r²SCAN predicts that Cd2 Np1 O6 Pd1 (#12) has an electron density of states mass of 2.5 m_e, an effective density of conduction states at 300 K of 1e+20 per cm³, a distance to the next conduction band of its spin of 0.70 eV, a distance to the conduction bottom of the other spin of 0.15 eV, a hole mass of 2.9 m_e and a hole density of states mass of 4.6 m_e.
r2SCAN+rVV10 gives K2 Mg1 P2 Yb1 (#115) an electron density of states mass of 0.52 m_e, an effective density of conduction states at 300 K of 9.5e+18 per cm³, a distance to the next conduction band of 0.00 eV and a distance to the next valence band of 0.00 eV.
r²SCAN predicts that Dy4B6O15 (C2/c) has an electron density of states mass of 2.9 m_e, an effective density of conduction states at 300 K of 1.2e+20 per cm³, a distance to the next conduction band of 0.00 eV, a hole mass of 6.5 m_e, a hole density of states mass of 5.5 m_e and an effective density of valence states at 300 K of 3.2e+20 per cm³.
r²SCAN gives Cd1 O1 Pr1 Sb1 (#129) an electron density of states mass of 2.5 m_e, an effective density of conduction states at 300 K of 1e+20 per cm³, a distance to the next conduction band of 0.00 eV, a hole mass of 0.38 m_e, a hole density of states mass of 2.5 m_e and an effective density of valence states at 300 K of 9.7e+19 per cm³.
r2SCAN+rVV10 predicts that C<sub>18</sub>H<sub>20</sub>N<sub>2</sub>NiO<sub>4</sub> (#2) has an electron density of states mass of 16 m_e, an effective density of conduction states at 300 K of 1.5e+21 per cm³, a distance to the next conduction band of 0.31 eV, a hole mass of 4.8 m_e, a hole density of states mass of 7.2 m_e and an effective density of valence states at 300 K of 4.8e+20 per cm³.
r2SCAN+U predicts that FePO<sub>4</sub>·2H<sub>2</sub>O (#14) has an electron density of states mass of 14 m_e, an effective density of conduction states at 300 K of 1.4e+21 per cm³, a distance to the next conduction band of its spin of 0.01 eV, a hole mass of 5.5 m_e, a hole density of states mass of 5.5 m_e and an effective density of valence states at 300 K of 3.2e+20 per cm³.
r2SCAN+U gives Br6 Ga1 Rb1 U1 (#163) an electron density of states mass of 15 m_e, an effective density of conduction states at 300 K of 1.5e+21 per cm³, a distance to the next conduction band of its spin of 0.00 eV, a distance to the conduction bottom of the other spin of 0.99 eV, a hole mass of 5.2 m_e and a hole density of states mass of 4.1 m_e.
r2SCAN+rVV10 gives Cs2 Pu1 Se4 Y1 (#10) an electron density of states mass of 6.8 m_e, an effective density of conduction states at 300 K of 4.4e+20 per cm³, a distance to the next conduction band of its spin of 0.14 eV, a distance to the conduction bottom of the other spin of 0.60 eV, a hole mass of 0.74 m_e and a hole density of states mass of 0.69 m_e.
r²SCAN gives NdAuO3 (Pbcm) an electron density of states mass of 8.3 m_e, an effective density of conduction states at 300 K of 6e+20 per cm³, a distance to the next conduction band of 0.00 eV, a hole mass of 1.7 m_e, a hole density of states mass of 3.6 m_e and an effective density of valence states at 300 K of 1.7e+20 per cm³.
r2SCAN+rVV10 predicts that Bi1 K3 Se3 (#198) has an electron density of states mass of 7.0 m_e, an effective density of conduction states at 300 K of 4.6e+20 per cm³, a distance to the next conduction band of 0.00 eV, a hole mass of 7.5 m_e, a hole density of states mass of 13 m_e and an effective density of valence states at 300 K of 1.2e+21 per cm³.
r²SCAN predicts that BaYbSi4N7 (P63mc) has an electron density of states mass of 5.6 m_e, an effective density of conduction states at 300 K of 3.3e+20 per cm³, a distance to the next conduction band of its spin of 0.00 eV, a distance to the conduction bottom of the other spin of 3.12 eV, a hole mass of 2.1 m_e and a hole density of states mass of 4.4 m_e.
r²SCAN predicts that Al1 O3 Y1 (#63) has an electron density of states mass of 0.45 m_e, an effective density of conduction states at 300 K of 7.5e+18 per cm³, a distance to the next conduction band of 1.31 eV, a hole mass of 1.4 m_e, a hole density of states mass of 1.4 m_e and an effective density of valence states at 300 K of 4.1e+19 per cm³.
r2SCAN+U gives F3 K1 Mn1 (#140) an electron density of states mass of 0.52 m_e, an effective density of conduction states at 300 K of 9.5e+18 per cm³, a distance to the next conduction band of its spin of 1.51 eV, a hole mass of 11 m_e, a hole density of states mass of 28 m_e and an effective density of valence states at 300 K of 3.7e+21 per cm³.
r2SCAN+rVV10 gives As4 Ba3 Sn2 (#15) an electron density of states mass of 0.78 m_e, an effective density of conduction states at 300 K of 1.7e+19 per cm³, a distance to the next conduction band of 0.57 eV, a hole mass of 1.1 m_e, a hole density of states mass of 2.0 m_e and an effective density of valence states at 300 K of 7.1e+19 per cm³.
r²SCAN predicts that F5 N1 Sr4 (#71) has an electron density of states mass of 0.48 m_e, an effective density of conduction states at 300 K of 8.5e+18 per cm³, a distance to the next conduction band of 1.07 eV, a hole mass of 5.7 m_e, a hole density of states mass of 10 m_e and an effective density of valence states at 300 K of 8.3e+20 per cm³.
r2SCAN+U predicts that MgCrP2O7 (P-1) has an electron density of states mass of 5.8 m_e, an effective density of conduction states at 300 K of 3.5e+20 per cm³, a distance to the next conduction band of its spin of 0.23 eV, a distance to the conduction bottom of the other spin of 1.25 eV, a hole mass of 14 m_e and a hole density of states mass of 14 m_e.